Simulation summary

- intermetallic Zn7Al (space group I4/mmm, #139), (100) surface plane, 5.8 Å film: HSE06 (remark: doubtful) density of states within about 0.2 eV of the Fermi level 0.305 states/eV per atom